DFT results

Compound	Space group	System	Method	Nearest-neighbour distance dNN of Pb (neighbour: O), charge 0 [Å]	Pb off-site displacement, q = 0 [Å]	Nearest-neighbour distance dNN of Pb (neighbour: O), charge -2 [Å]	Pb off-site displacement, q = -2 [Å]
monoclinic HfO2	P21/c	Pb on Hf's site	DD-RSH-CAM	2.08	0.04	2.22	0.12